Formula & Case & Method & Remark & Core-level Ru 3d5/2 binding energy (from the Fermi level, calibrated to one measured line) [eV] & Core-level Ru 3d5/2 binding-energy shift (relative to the substrate's own line) [eV] \\
\hline
Ru(0001) slab with H adatoms in threefold fcc sites at full monolayer coverage & surface Ru atom (bonded to 2 H and 9 Ru, and to N of the adsorbate; level with the adsorbate-free surface's top heavy atom; one of 2 alike) beside intact adsorbed NO, coverage 0.99 per nm² & PBEsol ΔSCF on r²SCAN+rVV10 geometries & a bond of the surface opens & 279.81 & -0.18 \\